First-principles data

HSE run on (1 1 0) Cs1 Se3 V1 surface in C222₁, #20, 19.4 Å thin film finished: theoretical band gap Eg = 0.0 eV
HSE run on AuBi2As, (11-20) film, about 10 Å thick (on the ordered crystal's own axes), with Ag for the outermost Au finished: theoretical band gap Eg = 0.0 eV
HSE run on (1 1 0) Hf1 Mg1 Pd1 Pt1 surface in F4̄3m, #216, 9.1 Å thin film finished: theoretical band gap Eg = 0.0 eV
HSEsol run on As1 Pd2 Te1 in P6̄m2, #187 finished: theoretical band gap Eg = 0.0 eV